Computed values

| Formula | Space group | Case | experiment | Method | Remark | Result |
|---|---|---|---|---|---|---|
| intermetallic LaPdPt<sub>4</sub> | Cmmm, No. 65 | - | - | DFT-PBE | doubtful: it includes the strain energy of another functional's geometry | heat of formation -0.68 eV/atom |
| V3CrO8 | Cmmm | - | - | DFT-PBEsol | - | DOS within ~0.4 eV of E<sub>F</sub> 0.463 states/eV per atom; near-E<sub>F</sub> spin polarization 66.28 %; maximum local spin moment 1.997 μ_B |
| YI (yttrium iodide) | - | isolated sheet | - | DFT-r2SCAN | - | a 3.992 Å; mean nearest-neighbour (NN) spacing 3.118 Å; geometric thickness (center to center of the outermost atoms) 7.017 Å; mean I–neighbor distance (3 nearest neighbors) 3.118 Å |
| ordered HgSe<sub>0.8</sub>Te<sub>0.2</sub> | I-4m2, No. 119 | (100) face, 8.8 Å thick | - | SevenNet-0 (machine-learned potential) | - | γ<sub>surf</sub> 0.06 J/m2 |
| alpha-SnO | - | isolated sheet, number of layers: 3 | SnO (P4/nmm): electron affinity = 3.8 eV (printed film about 4 nm thick, UPS) | DFT (LDA) | - | conduction band minimum below the vacuum level 4.03 eV |
| ordered Si<sub>2.5</sub>Ge<sub>0.5</sub>N<sub>4</sub> | Pm, No. 6 | O incorporated on the N sublattice (site 3 of 8), 1/16 substitution | - | RPBE+D3 | doubtful: it includes the strain energy of another functional's geometry | substitution energy 0.19 eV |
| ordered MoS<sub>0.75</sub>Te<sub>1.25</sub> | Pm, No. 6 | - | - | GLLB-SC | - | conduction-band effective mass 0.61 m_0 |
| ordered AlAs<sub>0.5</sub>Sb<sub>0.5</sub> | P-4m2, No. 115 | (100) face, 14.8 Å thick | - | revTPSS | - | VBM depth below vacuum 4.95 eV |
| Pt3Al | I4/mcm | neutral Pt-on-Al antisite, 32-atom cell | - | DFT-r2SCAN | - | mean radial displacement of the defect's first coordination shell (positive outward) 0.029 Å; largest atomic shift in the host crystal 0.192 Å |
| SnSb<sub>2</sub>Te<sub>4</sub> | - | Ti incorporated on the Sb sublattice in a sheet, 1/8 substitution | - | DFT-PBEsol | doubtful | work function 4.16 eV |
| ordered Zr<sub>0.2</sub>Ti<sub>0.8</sub>N | C2/m, No. 12 | neutral missing Ti atom (site 2 of 2), 30 atoms per supercell, pure elements as reference | - | PET-OMat-S (machine-learned potential) | - | ΔE<sub>f</sub> 3.13 eV |
| rock-salt CsF | Fm-3m | - | electronic permittivity = 2.16, refractive index = 1.48 (emission peak 390 nm) | DFT-PBEsol | - | ⟨ε<sub>∞</sub>⟩ 2.423; n<sub>∞</sub> (orientational average) 1.557; Δn (n<sub>e</sub> − n<sub>o</sub>) 0.000 |